We ran GGA-PBEsol on Ti₄TaW₃Al₂ (P4mm) and found that its minimum optical phonon frequency ω_min at the Γ point (imaginary modes negative) is 53.14 cm^-1, its phonon-limited in-plane resistivity ρab at 300 K is 24.85 μΩ-cm, its phonon-limited resistivity along the c axis at 300 K is 223.2 μΩ-cm, its total EPC strength λ is 0.538 and its mean free path of electrons at 300 K is 3.603 nm.